single Ni adatom on monolayer h-BN under 3% of biaxial tension
functional: rev-vdW-DF2
remark: the same calculation in r2SCAN+rVV10 missed its lab check on barriers
lowest hopping diffusion barrier: 0.378 eV

hydrogen-terminated 4H-SiC(11-20) surface, reaction NH3(g) + H* → NH2* + H2(g) (exchange with a surface group; the two bonds swap partners) at a surface Si atom, lateral cell size 1.07 nm²
functional: HSE06-D3(BJ)//r²SCAN+rVV10 with a ωB97M-V cluster correction
remark: not checked against measurements
E(pre-reaction complex) − E(surface) − E(gas-phase reactant): -0.18 eV
reaction energy from separated reactants to separated products: -0.40 eV
energy of the adsorbed products relative to the separated reactants, prior to desorption: -0.46 eV
desorption energy of the gas-phase product: 0.05 eV

splitting of RhCl(PF3)2* into RhCl(PF3)* and PF3* on the (111) face of rhodium with preadsorbed boron at 23.5 × 10¹⁴ cm⁻², lateral cell area: 1.57 nm²
functional: harmonic transition-state theory on rev-vdW-DF2
remark: this method missed its lab check on clean surfaces' barriers; the surface itself rearranges; a bond is so stretched that an adsorbate may be little more than its pieces; the layer rearranges into a higher form than its reference, and a lower one may exist; it may split as it lands; the layer has a lower arrangement that the search missed; the barrier may be far too high, as the path may not begin at the reactant's lowest pose; the search may have missed a lower arrangement of the layer; may be too fast, as any rise to the separated fragments isn't counted
base-10 logarithm of the forward reaction rate constant in s⁻¹ at 200 °C: 2.8
base-10 logarithm of the forward reaction rate constant in s⁻¹ at 300 °C: 4.7
base-10 logarithm of the forward reaction rate constant in s⁻¹ at 400 °C: 6.1

HfZrO4 (P-1), Mn on Hf's site, an ordered alloy
functional: DD-RSH-CAM
remark: this method missed its lab check on levels
zero-phonon line for electron capture in charge state -1: 3.54 eV
relaxation energy E_rel (electron capture, initial charge -1): 1.69 eV
⟨ħω⟩ (e⁻ capture, initial q = -1): 74 meV
lower bound on the Huang–Rhys factor S for electron capture in charge state -1: 22.8
classical barrier height Eb for radiationless electron capture at defect charge -1: 0.51 eV
PL band maximum ħω_max for radiative capture of a CBM electron in charge state -1: 1.85 eV

hydroxylated monoclinic HfO2(-111) surface (2.3 terminal OH/nm², 2.3 bridging OH/nm²), surface Hf atom (bonded to 6 O and H; 1.6 Å below the adsorbate-free surface's top heavy atom; one of 2 alike) beside intact adsorbed BH3, surface coverage 0.76 nm⁻²
functional: r²SCAN ΔSCF on r²SCAN+rVV10 geometries
remark: its lab check passed, but had no case like this; its calibration, in a metal, may not carry over; less sure for a transition metal in a compound
Hf 4f7/2 core-level binding energy (CLBE, from the surface's pre-adsorption vacuum level, aligned to one measured peak): 21.58 eV

reaction NbF5* + Si* → NbF4* + SiF* on Si-terminated NbSi2(10-12) precovered with 13.7 Si per nm², lateral cell area: 1.53 nm²
functional: RPBE//rev-vdW-DF2
remark: the layer has a lower arrangement that the search missed; the surface itself rearranges
coverage-induced shift of the transition-state energy from its clean-surface value, both relative to the gas phase: -0.60 eV

gas-phase ion-pair formation e⁻ + TaCl4(Me-amd) → TaCl4⁺ + Me-amd⁻ + e⁻, Me-amd: N,N'-dimethylacetamidinato
functional: PBE0-D3(BJ)//ωB97X-D3(BJ)
remark: not checked against measurements
thermodynamic energy threshold E_thr at 0 K: 9.56 eV

interstitial P in the Mo(100) subsurface, most stable subsurface site at depths of 2.15 to 4.3 Å, 1.3 P per nm²
functional: rev-vdW-DF2
perpendicular height of phosphorus measured from the outermost atoms of the clean surface: -4.30 angstrom
nearest P–Mo separation: 2.18 angstrom
partial charge on P from Bader analysis: -0.92 e

atomic Ir adsorbed on Ir(111) precovered with 23.3 B per nm², 1.03 nm² cell
functional: rev-vdW-DF2
remark: the search may have missed a lower arrangement of the layer
shortest Ir–B bond length between adsorbate and surface: 2.13 angstrom
shortest Ir_ads–Ir_surf distance: 2.61 angstrom

bare (100)-oriented Cu, band of the antisymmetric C-H stretch of CH3 bonded to Si (6 modes per cell) at the reacting site after the step SiMe3(NMe2) → SiMe3* + NMe2*, A_cell = 1.0 nm²
functional: rev-vdW-DF2
remark: not checked against measurements; the product may have lower forms
out-of-plane IR intensity per cell: 16 km/mol

clean GaSb (110) facet, reaction SbH3(g) → SbH2* + H* (dissociative adsorption; SbH2 goes to the Ga atom and H to the Sb atom) at two bonded surface atoms (bare Ga and bare Sb), lateral cell area of 1.58 nm²
functional: r²SCAN+rVV10
transition-state interatomic distance of the Sb–Ga bond made in the reaction: 2.81 angstrom
transition-state interatomic distance of the H–Sb bond made in the reaction: 2.10 angstrom
R(Sb-H) in the transition-state geometry, bond broken: 2.26 angstrom
minimum possible magnitude of the imaginary frequency at the saddle point: 460 cm-1

tausonite (SrTiO3), Rh_Sr center
functional: HSE06 hybrid DFT
remark: less sure for a partly filled d or f shell; a charge may not be stable; the host's gap is unsure
ε(3+/2+) − Ev: 0.29 eV
Ec − ε(3+/2+): 3.04 eV

(V_O + N) near the interface of amorphous SiO2 with overlying monoclinic HfO2(001), m-HfO2 side of interface 1, defect-interface separation 2.5 Å
functional: TASK
remark: one site in one model; shallow levels aren't counted; includes a wider rearrangement of the stack
thermodynamically stable charge state at EF = E_VBM of monoclinic HfO2: 4 e
stable charge with the Fermi level at the CBM of monoclinic HfO2: -1 e

adsorbate-free Al (111) facet, C atom (bonded to H, O and 2 C) of intact adsorbed iPrOH, surface coverage 0.91 nm⁻²
functional: r²SCAN+rVV10
length of the C–H bond: 1.09 angstrom
length of the C–O bond: 1.47 angstrom
d_C-C: 1.51 angstrom
height above the topmost non-hydrogen atom of the adsorbate-free surface: 3.3 angstrom

amorphous Ga-Zn oxide (Ga:Zn = 1:5), Zn atom (with a share of the trapped electrons; neighbours O at 1.99, 2.01 and 2.09 Å; nearest metal Ga at 2.40 Å; 1.73 Å from the defect) at an O vacancy (charge 0; the missing O was bonded to 1 Ga and 3 Zn; nearest metals Ga at 1.4 Å, Zn at 1.7 Å, Zn at 2.0 Å, Zn at 2.3 Å and Zn at 3.4 Å)
functional: HSE06 ΔSCF on r²SCAN geometries
remark: not checked against measurements; a learned potential made the glass
core-electron binding energy shift ΔCEBE of Zn 2p from the Zn mean in the defect-free film: -0.07 eV

alpha-quartz SiO2, Hf_Si–Hf_Si center, charge +1, spin 1/2, about C1 symmetry, nucleus: O with 2 Hf at 2.08 to 2.14 Å, with the most spin
functional: HSE06 hybrid DFT
l = 1 component of the spin population in the atom's PAW sphere: 0.688 electrons

a bilayer of WSiGeN4 (N-Ge-N-W-N-Si-N from the bottom) on MoSi2N4 sliding from AbBcBbA BcCaCcB to AbBcBbA CaAbAaC stacking, sites lettered from the bottom, anions in capitals, strained to a common lattice
functional: DFT-LDA
remark: not checked against measurements; the LDA lacks long-range dispersion
interlayer binding energy (in AbBcBbA BcCaCcB stacking): 9.90 meV/Å²

amorphous In-Zn-O with In:Zn = 1:5, O atom (bonded to 4 Zn; 3.74 Å from the defect) at interstitial H (charge -1; as a hydroxyl; nearest metals Zn at 2.5 Å, Zn at 2.6 Å, Zn at 2.6 Å, Zn at 2.7 Å and In at 2.7 Å)
functional: LAK on r²SCAN geometries
remark: such values missed their lab check; a learned potential made the glass; it may ionize in a larger cell; metals trap two of the electrons, and in HSE06 such forms are almost never as stable as charge +1; includes a lasting rearrangement of the glass
¹⁷O quadrupole coupling constant (C_Q): -2.07 MHz

the reaction SiF2N(CH3)2* → N(CH3)2* + SiF2* on Si-terminated Mo5Si3(110)
functional: harmonic transition-state theory on rev-vdW-DF2
remark: this method missed its lab check on barriers
base-10 logarithm of the forward reaction rate constant in s⁻¹ at 200 °C: 6.3
base-10 logarithm of the forward reaction rate constant in s⁻¹ at 300 °C: 7.7
base-10 logarithm of the forward reaction rate constant in s⁻¹ at 400 °C: 8.7
log₁₀(k_−1/s⁻¹), reverse step, per site with θ = 1 for each reacting adsorbate, T = 300 °C: 4.5

vacancy-compensated La-doped Pca2₁ HfO2, La on 6.25% of cation sites and vacancies on 1.56% of O sites, (001) layer under equibiaxial strain of +1%, one Hf30La2O63 special quasi-random cell, domain-wall-free switching through Pbcm with oxygen displaced across the cation layers
functional: r²SCAN+rVV10
remark: not checked against measurements
ΔEsw (switching barrier): 157.9 meV per formula unit
end-point energy difference of the switching path (final minus initial) at fixed dopant arrangement: 6.4 meV per formula unit
spontaneous polarization Ps (half the switched charge along c): 67.6 μC cm⁻²

NiAl (Pm-3m), randomly placed Ga atoms on Al sites, 6.1 per 100 lattice sites, or 12% of the Al sites, atoms at rest, averaged over directions
functional: r²SCAN + Kubo-Greenwood on PBEsol geometries
remark: the extrapolation to zero broadening is over 20% unsure; unreliable and perhaps mostly an artifact, as the method gives even the perfect crystal a sizable resistivity
ρ_res: 0.82 μΩ·cm
concentration-normalised residual resistivity of the defects: 0.13 μΩ cm per % of sites

reaction Al(hfac)Cl* → Al(hfac)* + Cl* on Al/Cu-terminated θ-CuAl2(101), hfac: hexafluoroacetylacetonate
functional: RPBE//rev-vdW-DF2
activation energy from the adsorbed reactant: 0.48 eV

BaSnO3 (Pm-3m, no. 221), cubic perovskite, [111] uniaxial-stress tensile loading, transverse and shear stresses relaxed
functional: r2SCAN meta-GGA
transverse strain ε⊥ orthogonal to [1-10] and the load under an applied tensile strain of 1%: -0.2 %
transverse strain ε⊥ orthogonal to [1-10] and the load under an applied tensile strain of 2.5%: -0.6 %
transverse strain ε⊥ orthogonal to [1-10] and the load under an applied tensile strain of 5%: -1.1 %
transverse strain ε⊥ orthogonal to [1-10] and the load under an applied tensile strain of 7.5%: -1.5 %
transverse strain ε⊥ orthogonal to [1-10] and the load under an applied tensile strain of 10%: -1.9 %

alpha-Al2O3, V_O–Y_Al center, charge -1, spin 1/2, about C1 symmetry, nucleus: Y with 7 O at 2.12 to 2.99 Å, part of the defect and with the most spin
functional: PBEsol on HSE06 geometries
remark: hardly checked against measurements for such a metal; the orbital term is left out, and may be large; the isotropic part lacks core polarization
A_iso(⁸⁹Y): -4.45 MHz
axial component b of the ⁸⁹Y hyperfine tensor (where A∥ = a + 2b): -8.58 MHz

tetragonal (P42/nmc) Hf0.5Zr0.5O2 with Sc on 12.5% of the cation sites and Mo on 6.25% of the cation sites, stress-free, one quasi-random Hf13Zr13Sc4Mo2O64 cell
functional: HSE06 hybrid DFT
remark: not checked against measurements; the tetragonal cell is distorted, and is tetragonal only on average
shortest edge length of the pseudo-cubic unit cell: 5.062 angstrom
intermediate pseudocubic lattice constant: 5.079 angstrom
long-axis lattice parameter of the pseudocubic cell: 5.186 angstrom

second transition state in the aqueous cleavage of the Si-H bond of Si(GeH3)3-H (a cluster model of SiGe) by NH2O⁻, 3 further explicit waters, etchant at 1 mol/L, associative path; at this point: Si-H breaks and H transfer
functional: ωB97M-V/SMD//B3LYP-D4
WBI of the Si–H bond to the leaving group: 0.14
central Si atomic charge (IAO): 0.55 e
IAO charge on the leaving H: -0.26 e

tetragonal rutile SnO2, Os_Sn center, spin-polarized, total moment 1 μB at charge state +3 and 0 μB at charge state +2
functional: r2SCAN meta-GGA
remark: one charge would lose its carrier to a band; the carrier changes its orbital on the way; such barriers missed their lab check, and real ones can be far lower
ΔEb for electron capture, q = +3 (classical, from potential energy curves along the configuration coordinate): 0.87 eV
Eb (Marcus), electron capture, q = +3: 1.00 eV
classical hole capture barrier at charge +2 from the configuration coordinate diagram: 0.42 eV
Marcus hole-capture barrier, q = +2: 0.42 eV

reconstructed C54 TiSi2(001) slab with 11.5 F per nm² adsorbed, removal of one surface atom as TiF4(g), A = 1.57 nm² per surface cell
functional: r²SCAN+rVV10
remark: not checked against measurements; a rebuilt layer, which a real surface needn't reach; an upper bound
ΔE_removal at the most favorable site found, with any ligands drawn from the surface: 3.96 eV

amorphous In-Ga oxide (In:Ga = 1:5), Ga atom (bonded to 4 O; 3.23 Å from the defect) at an O vacancy holding one H (charge -1; as H on metal; the missing O was bonded to 1 In and 2 Ga; nearest metals Ga at 1.4 Å, Ga at 1.6 Å, In at 2.4 Å, Ga at 2.9 Å and Ga at 3.4 Å)
functional: HSE06 on r²SCAN geometries
remark: such values missed their lab check; a learned potential made the glass; metals trap two of the electrons, and in HSE06 such forms are almost never as stable as charge +1
⁷¹Ga NMR quadrupolar coupling parameter C_Q: -14.7 MHz

single interstitial Ag atom in a-TiB2, optimized from starting points in the largest free-volume pockets, avg. over sites
functional: r2SCAN meta-GGA
remark: not checked against measurements; a learned potential made the glass; the glass settled further at some sites
E_sol (ref. bulk Ag): 1.36 eV

BP (F-43m) with Cd on 6.25% of the B sites (2.7×10²¹ cm⁻³), periodic array of neutral dopants, at the undoped r2SCAN lattice, no spin-orbit coupling
functional: LAK on r²SCAN geometries
remark: not checked against measurements
calculated EC − EV of the undoped host: 1.767 eV

zeta-Nb2O5, Pt_Nb center
functional: DD-RSH-CAM
zero-phonon line for electron capture in charge state 0: 2.57 eV
relaxation energy E_rel (electron capture, initial charge 0): 1.52 eV
⟨ħω⟩ (e⁻ capture, initial q = 0): 47 meV
lower bound on the Huang–Rhys factor S for electron capture in charge state 0: 32.4
classical barrier height Eb for radiationless electron capture at defect charge 0: 0.18 eV
PL band maximum ħω_max for radiative capture of a CBM electron in charge state 0: 1.05 eV